Calculated properties

## ZrAsBr, 2D sheet, uniaxial strain of +2.4% in the sheet plane, transverse to the shortest primitive vector
DFT (PBEsol) results
remark: doubtful
electron affinity: 3.61 eV

## Ga2AlN3 (space group Cmc21)
DFT (PBEsol) results
distance from aluminum to the furthest atom in its first coordination sphere: 1.898 angstrom

## Ti5NbC3N3 (space group Cm), -1.6% strain applied along the [100] axis
MS2 results
density of states within about 0.4 eV of the Fermi energy: 0.319 states/eV per atom

## CuAg7O4 (space group R-3m), (10-10) plane strained biaxially by -2%
DFT (PBE) results
strain energy: 0.687 meV per atom
average in-plane normal stress (+ tensile, − compressive): -0.283 GPa